At the hybrid DFT (HSE06) level, the (001) surface of BaZn2O3 (space group Immm) (ending in Zn over O, from the bulk band edges) shows an ionization energy of 5.40 eV.

At the r2SCAN+rVV10 level, Mg4TeSe2S (100) (space group #115) (Mg2Se2-terminated, with Mg2TeS beneath, from the bulk band edges) shows an electron affinity of 3.20 eV.

According to r2SCAN with HSE06 band edges, a missing oxygen atom in barium metatantalate (space group #162) has a zero phonon line (hole capture at charge +1) of 3.67 eV, a relaxation energy (hole capture at charge +1) of 1.72 eV, a mean phonon energy (hole capture at charge +1) of 45 meV, a lower bound on the Huang Rhys factor (hole capture at charge +1) of 37.8, a classical barrier to nonradiative capture (hole capture at charge +1) of 0.56 eV and an emission peak if radiative (hole capture at charge +1) of 1.96 eV.

According to DFT (r2SCAN), the (110) surface plane of tilasite (CaMg(AsO4)F) (O-terminated, with CaAsO beneath, from the bulk band edges) has an ionization energy of 7.80 eV.